Relaxed structures from a DFT study of CH3O adsorbed on Rh(211) precovered with 9.4 CO per nm²

They can include metastable forms and reference structures, such as a clean host or a free molecule. Learned potentials proposed many of the starting structures, and made any amorphous part.

A slab (C11H3O11Rh72), relaxed in rev-vdW-DF2 with the first 36 atoms held:
97
Lattice="10.4379 0 0 -2.0876 10.227 0 0 0 25" pbc="T T F"
Rh 9.394 0.852 6
Rh 7.307 2.557 6
Rh 5.219 4.261 6
Rh 3.131 5.966 6
Rh 1.044 7.67 6
Rh -1.044 9.375 6
Rh 3.479 0 6.778
Rh 1.392 1.704 6.778
Rh -0.696 3.409 6.778
Rh 7.654 5.114 6.778
Rh 5.567 6.818 6.778
Rh 3.479 8.523 6.778
Rh 5.915 0.852 7.556
Rh 3.827 2.557 7.556
Rh 1.74 4.261 7.556
Rh -0.348 5.966 7.556
Rh 8.002 7.67 7.556
Rh 5.915 9.375 7.556
Rh 0 0 8.334
Rh 8.35 1.704 8.334
Rh 6.263 3.409 8.334
Rh 4.175 5.114 8.334
Rh 2.088 6.818 8.334
Rh 0 8.523 8.334
Rh 2.436 0.852 9.112
Rh 0.348 2.557 9.112
Rh 8.698 4.261 9.112
Rh 6.611 5.966 9.112
Rh 4.523 7.67 9.112
Rh 2.436 9.375 9.112
Rh 6.959 0 9.89
Rh 4.871 1.704 9.89
Rh 2.783 3.409 9.89
Rh 0.696 5.114 9.89
Rh -1.392 6.818 9.89
Rh 6.959 8.523 9.89
Rh 7.304 2.554 10.639
Rh 3.131 5.961 10.644
Rh 1.045 7.671 10.63
Rh -1.049 9.373 10.645
Rh 9.393 0.851 10.654
Rh 5.218 4.26 10.654
Rh 1.384 1.702 11.425
Rh 9.728 3.393 11.426
Rh 7.642 5.097 11.427
Rh 5.567 6.81 11.425
Rh 3.464 8.513 11.43
Rh 1.386 10.21 11.43
Rh 5.906 0.841 12.195
Rh 3.826 2.552 12.206
Rh 1.746 4.274 12.22
Rh -0.355 5.956 12.177
Rh 8.014 7.679 12.22
Rh 5.911 9.373 12.207
Rh 2.06 6.804 12.945
Rh -0.008 8.492 12.945
Rh 8.336 1.707 12.986
Rh 6.268 3.395 12.986
Rh 4.163 5.087 13.086
Rh 8.327 10.21 13.087
Rh 0.338 2.566 13.746
Rh 6.621 5.957 13.748
Rh 2.423 0.792 13.838
Rh 8.656 4.209 13.832
Rh 4.468 7.646 13.839
Rh 2.393 9.322 13.925
Rh 0.736 5.143 14.547
Rh -1.371 6.862 14.547
Rh 7.021 0.078 14.569
Rh 4.935 1.779 14.567
Rh 2.788 3.389 14.581
Rh 6.939 8.523 14.58
C 0.561 0.848 14.872
C 4.891 5.832 14.873
C 1.08 9.917 15.35
C 3.251 8.167 15.355
C 8.482 3.987 15.663
O 0.213 6.652 15.818
C 6.379 1.422 15.945
O 0.294 0.703 16.02
C 1.482 3.942 15.993
O 4.799 5.539 16.019
C 7.736 7.348 15.99
C 3.944 2.714 16.09
C 6.059 9.533 16.089
O 3.106 7.903 16.486
O 0.844 9.715 16.478
O 8.431 3.916 16.81
O 6.665 1.775 17.018
O 1.184 3.72 17.103
O 7.575 7.01 17.099
O 3.982 2.743 17.253
C 0.197 6.634 17.254
O 6.092 9.585 17.252
H -0.449 5.835 17.642
H 1.232 6.489 17.595
H -0.162 7.615 17.594

A slab (C11H3O11Rh72), relaxed in rev-vdW-DF2 with the first 36 atoms held:
97
Lattice="10.4379 0 0 -2.0876 10.227 0 0 0 25" pbc="T T F"
Rh 9.394 0.852 6
Rh 7.307 2.557 6
Rh 5.219 4.261 6
Rh 3.131 5.966 6
Rh 1.044 7.67 6
Rh -1.044 9.375 6
Rh 3.479 0 6.778
Rh 1.392 1.704 6.778
Rh -0.696 3.409 6.778
Rh 7.654 5.114 6.778
Rh 5.567 6.818 6.778
Rh 3.479 8.523 6.778
Rh 5.915 0.852 7.556
Rh 3.827 2.557 7.556
Rh 1.74 4.261 7.556
Rh -0.348 5.966 7.556
Rh 8.002 7.67 7.556
Rh 5.915 9.375 7.556
Rh 0 0 8.334
Rh 8.35 1.704 8.334
Rh 6.263 3.409 8.334
Rh 4.175 5.114 8.334
Rh 2.088 6.818 8.334
Rh 0 8.523 8.334
Rh 2.436 0.852 9.112
Rh 0.348 2.557 9.112
Rh 8.698 4.261 9.112
Rh 6.611 5.966 9.112
Rh 4.523 7.67 9.112
Rh 2.436 9.375 9.112
Rh 6.959 0 9.89
Rh 4.871 1.704 9.89
Rh 2.783 3.409 9.89
Rh 0.696 5.114 9.89
Rh -1.392 6.818 9.89
Rh 6.959 8.523 9.89
Rh 9.392 0.849 10.641
Rh 7.304 2.554 10.649
Rh 5.218 4.261 10.645
Rh 3.13 5.963 10.646
Rh 1.045 7.659 10.648
Rh -1.048 9.38 10.637
Rh 9.733 3.4 11.419
Rh 7.648 5.101 11.422
Rh 5.55 6.798 11.429
Rh 3.475 8.518 11.423
Rh 1.381 10.214 11.414
Rh 1.38 1.687 11.459
Rh 5.924 0.868 12.191
Rh 3.818 2.552 12.2
Rh 1.74 4.25 12.196
Rh -0.349 5.993 12.219
Rh 7.992 7.653 12.188
Rh 5.919 9.345 12.231
Rh 8.347 1.696 12.966
Rh 4.15 5.083 12.964
Rh -0.014 8.515 12.954
Rh 8.335 10.215 12.971
Rh 6.248 3.383 13.092
Rh 2.074 6.802 13.09
Rh 8.696 4.26 13.737
Rh 2.424 9.374 13.732
Rh 2.387 0.778 13.853
Rh 0.288 2.489 13.85
Rh 6.567 5.945 13.864
Rh 4.516 7.627 13.867
Rh 6.984 0.05 14.548
Rh 4.83 1.699 14.545
Rh 0.706 5.067 14.531
Rh 2.827 3.462 14.585
Rh -1.346 6.851 14.562
Rh 7.03 8.65 14.592
C 6.973 4.155 14.889
C 2.685 7.676 14.89
C 5.401 6.593 15.377
C 2.278 0.218 15.613
C -0.157 2.237 15.627
C -0.656 5.517 15.923
O 8.523 8.19 15.948
C 5.671 0.559 15.997
C 4.103 2.88 16.041
O 6.917 3.833 16.029
C 1.995 4.611 16.034
O 2.371 7.572 16.03
C 6.121 9.819 16.019
O 5.244 6.405 16.524
O -0.383 2.112 16.749
O 0.146 10.149 16.725
O -0.952 5.202 17.013
O 5.433 0.271 17.104
O 4.311 3.054 17.173
O 2.115 4.859 17.166
O 6.292 10.007 17.16
C 8.428 7.965 17.363
H 7.675 7.197 17.596
H -1.022 7.646 17.72
H 8.16 8.915 17.838

A slab (C11H3O11Rh72), relaxed in rev-vdW-DF2 with the first 36 atoms held:
97
Lattice="10.4379 0 0 -2.0876 10.227 0 0 0 25" pbc="T T F"
Rh 9.394 0.852 6
Rh 7.307 2.557 6
Rh 5.219 4.261 6
Rh 3.131 5.966 6
Rh 1.044 7.67 6
Rh -1.044 9.375 6
Rh 3.479 0 6.778
Rh 1.392 1.704 6.778
Rh -0.696 3.409 6.778
Rh 7.654 5.114 6.778
Rh 5.567 6.818 6.778
Rh 3.479 8.523 6.778
Rh 5.915 0.852 7.556
Rh 3.827 2.557 7.556
Rh 1.74 4.261 7.556
Rh -0.348 5.966 7.556
Rh 8.002 7.67 7.556
Rh 5.915 9.375 7.556
Rh 0 0 8.334
Rh 8.35 1.704 8.334
Rh 6.263 3.409 8.334
Rh 4.175 5.114 8.334
Rh 2.088 6.818 8.334
Rh 0 8.523 8.334
Rh 2.436 0.852 9.112
Rh 0.348 2.557 9.112
Rh 8.698 4.261 9.112
Rh 6.611 5.966 9.112
Rh 4.523 7.67 9.112
Rh 2.436 9.375 9.112
Rh 6.959 0 9.89
Rh 4.871 1.704 9.89
Rh 2.783 3.409 9.89
Rh 0.696 5.114 9.89
Rh -1.392 6.818 9.89
Rh 6.959 8.523 9.89
Rh 9.377 0.844 10.649
Rh 7.296 2.551 10.64
Rh 5.221 4.262 10.627
Rh 3.128 5.958 10.648
Rh -1.043 9.377 10.645
Rh 1.034 7.653 10.656
Rh 1.38 1.689 11.407
Rh 9.721 3.394 11.406
Rh 7.638 5.109 11.425
Rh 5.56 6.803 11.419
Rh 3.472 8.51 11.411
Rh 1.382 10.213 11.418
Rh 5.908 0.853 12.197
Rh 3.814 2.55 12.191
Rh 1.753 4.265 12.191
Rh -0.357 5.985 12.226
Rh 7.999 7.678 12.191
Rh 5.928 9.374 12.23
Rh 6.258 3.409 12.971
Rh 4.179 5.081 12.965
Rh -0.029 8.493 13.05
Rh 8.332 1.746 13.104
Rh 2.087 6.776 13.07
Rh 8.31 10.224 13.068
Rh 0.345 2.575 13.727
Rh 8.69 4.276 13.706
Rh 4.536 7.64 13.733
Rh 2.402 0.837 13.828
Rh 6.543 5.887 13.849
Rh 2.417 9.334 13.816
Rh 4.855 1.748 14.525
Rh 9.036 6.77 14.546
Rh 6.932 0.013 14.632
Rh 2.829 3.469 14.577
Rh 0.678 5.048 14.572
Rh 6.918 8.51 14.573
C 0.59 0.91 14.876
C 2.85 7.445 14.855
C 0.671 9.335 14.908
C 7.941 1.745 15.057
C 6.191 5.623 15.643
C -0.769 5.393 15.906
O 8.355 8.054 15.933
C 5.445 0.463 15.977
O 0.311 0.745 16.017
O 8.144 2.368 16.032
C 4.191 2.952 15.995
O 2.725 7.193 16.007
C 5.625 9.044 16.045
O 0.483 9.053 16.04
C 1.794 4.321 16.098
O 6.019 5.526 16.777
O 9.307 5.087 16.978
O 5.131 0.181 17.065
O 4.454 3.182 17.108
O 5.485 8.734 17.163
O 1.788 4.339 17.264
C 8.379 8.01 17.363
H -1.032 7.773 17.672
H 8.11 9.009 17.732
H 7.68 7.257 17.751

A slab (C11H3O11Rh72), relaxed in rev-vdW-DF2 with the first 36 atoms held:
97
Lattice="10.4379 0 0 -2.0876 10.227 0 0 0 25" pbc="T T F"
Rh 9.394 0.852 6
Rh 7.307 2.557 6
Rh 5.219 4.261 6
Rh 3.131 5.966 6
Rh 1.044 7.67 6
Rh -1.044 9.375 6
Rh 3.479 0 6.778
Rh 1.392 1.704 6.778
Rh -0.696 3.409 6.778
Rh 7.654 5.114 6.778
Rh 5.567 6.818 6.778
Rh 3.479 8.523 6.778
Rh 5.915 0.852 7.556
Rh 3.827 2.557 7.556
Rh 1.74 4.261 7.556
Rh -0.348 5.966 7.556
Rh 8.002 7.67 7.556
Rh 5.915 9.375 7.556
Rh 0 0 8.334
Rh 8.35 1.704 8.334
Rh 6.263 3.409 8.334
Rh 4.175 5.114 8.334
Rh 2.088 6.818 8.334
Rh 0 8.523 8.334
Rh 2.436 0.852 9.112
Rh 0.348 2.557 9.112
Rh 8.698 4.261 9.112
Rh 6.611 5.966 9.112
Rh 4.523 7.67 9.112
Rh 2.436 9.375 9.112
Rh 6.959 0 9.89
Rh 4.871 1.704 9.89
Rh 2.783 3.409 9.89
Rh 0.696 5.114 9.89
Rh -1.392 6.818 9.89
Rh 6.959 8.523 9.89
Rh 9.386 0.854 10.642
Rh 7.311 2.549 10.642
Rh 3.127 5.957 10.648
Rh 1.038 7.669 10.647
Rh -1.041 9.371 10.647
Rh 5.22 4.263 10.652
Rh 1.385 1.695 11.415
Rh 9.732 3.406 11.423
Rh 7.651 5.096 11.422
Rh 3.461 8.506 11.408
Rh 5.546 6.814 11.463
Rh 1.397 10.203 11.465
Rh 5.908 0.861 12.192
Rh 3.827 2.56 12.208
Rh 1.736 4.26 12.201
Rh -0.352 5.962 12.203
Rh 8.019 7.677 12.195
Rh 5.918 9.373 12.185
Rh 8.341 1.68 13.002
Rh 6.276 3.391 12.97
Rh 2.067 6.796 12.965
Rh 8.321 10.221 12.96
Rh 4.159 5.078 13.106
Rh -0.025 8.496 13.098
Rh 6.625 5.93 13.746
Rh 2.377 0.83 13.848
Rh 0.327 2.513 13.759
Rh 8.665 4.191 13.831
Rh 4.508 7.639 13.784
Rh 2.411 9.362 13.79
Rh 7.002 8.572 14.53
Rh 7.044 0.091 14.597
Rh 4.938 1.786 14.567
Rh 2.766 3.419 14.57
Rh 0.734 5.173 14.587
Rh 9.034 6.776 14.562
C 4.907 5.875 14.866
C 0.647 9.334 14.914
C 1.084 1.488 15.303
O 3.661 8.716 15.383
C 8.55 3.779 15.636
C 6.492 9.91 15.923
C 6.28 1.403 15.99
C 2.03 4.641 16.032
O 4.828 5.655 16.031
C 7.741 7.414 16.001
C 3.833 2.515 16.072
C -0.151 6.253 16.066
O 0.499 9.056 16.058
O 0.87 1.309 16.44
C 3.398 8.344 16.749
O 8.527 3.576 16.768
H 2.698 7.499 16.768
O 8.882 0.028 16.994
O 6.503 1.64 17.111
O 7.486 7.161 17.114
O 3.71 2.384 17.224
O 2.258 4.865 17.153
O -0.06 6.427 17.215
H 4.349 8.056 17.221
H 2.956 9.207 17.266

A slab (C11H3O11Rh72), relaxed in rev-vdW-DF2 with the first 36 atoms held:
97
Lattice="10.4379 0 0 -2.0876 10.227 0 0 0 25" pbc="T T F"
Rh 9.394 0.852 6
Rh 7.307 2.557 6
Rh 5.219 4.261 6
Rh 3.131 5.966 6
Rh 1.044 7.67 6
Rh -1.044 9.375 6
Rh 3.479 0 6.778
Rh 1.392 1.704 6.778
Rh -0.696 3.409 6.778
Rh 7.654 5.114 6.778
Rh 5.567 6.818 6.778
Rh 3.479 8.523 6.778
Rh 5.915 0.852 7.556
Rh 3.827 2.557 7.556
Rh 1.74 4.261 7.556
Rh -0.348 5.966 7.556
Rh 8.002 7.67 7.556
Rh 5.915 9.375 7.556
Rh 0 0 8.334
Rh 8.35 1.704 8.334
Rh 6.263 3.409 8.334
Rh 4.175 5.114 8.334
Rh 2.088 6.818 8.334
Rh 0 8.523 8.334
Rh 2.436 0.852 9.112
Rh 0.348 2.557 9.112
Rh 8.698 4.261 9.112
Rh 6.611 5.966 9.112
Rh 4.523 7.67 9.112
Rh 2.436 9.375 9.112
Rh 6.959 0 9.89
Rh 4.871 1.704 9.89
Rh 2.783 3.409 9.89
Rh 0.696 5.114 9.89
Rh -1.392 6.818 9.89
Rh 6.959 8.523 9.89
Rh 9.391 0.85 10.649
Rh 7.303 2.555 10.644
Rh 5.219 4.254 10.649
Rh 3.132 5.963 10.646
Rh 1.034 7.673 10.644
Rh -1.039 9.368 10.642
Rh 1.384 1.687 11.411
Rh 9.735 3.395 11.421
Rh 7.646 5.097 11.424
Rh 5.553 6.804 11.426
Rh 3.464 8.504 11.417
Rh 1.383 10.217 11.459
Rh 5.91 0.848 12.196
Rh 3.811 2.56 12.239
Rh 1.746 4.269 12.177
Rh -0.347 5.942 12.226
Rh 7.988 7.658 12.195
Rh 5.925 9.384 12.192
Rh 6.248 3.381 12.963
Rh 2.063 6.809 12.975
Rh -0.009 8.518 12.984
Rh 8.351 10.208 12.967
Rh 8.335 1.678 13.091
Rh 4.15 5.082 13.1
Rh 0.352 2.547 13.719
Rh 4.511 7.659 13.728
Rh 2.393 9.304 13.843
Rh 2.375 0.802 13.858
Rh 8.669 4.24 13.86
Rh 6.597 5.913 13.859
Rh 6.995 8.558 14.547
Rh 4.843 10.213 14.541
Rh 4.934 1.754 14.58
Rh 2.792 3.382 14.567
Rh 0.742 5.19 14.559
Rh -1.327 6.918 14.569
C 9.093 2.455 14.876
C 4.772 5.983 14.9
C 7.454 4.855 15.363
C 1.904 0.568 15.629
C 2.354 8.849 15.639
C 6.242 1.18 16.027
O 9.054 2.127 16.019
C 4.183 2.887 16.012
O 4.479 5.88 16.043
C 0.019 6.482 15.961
C 8.244 8.08 16.03
C 5.703 9.086 16.001
O 1.798 4.351 16.073
O 7.282 4.637 16.5
O 1.66 0.463 16.75
O 2.351 8.625 16.768
H 0.485 3.023 17.049
O 4.301 3.176 17.136
O 0.311 6.716 17.068
O 5.471 8.815 17.112
O 6.466 1.373 17.154
O 8.392 8.287 17.168
C 1.256 3.774 17.272
H 2.084 3.318 17.83
H 0.828 4.587 17.872
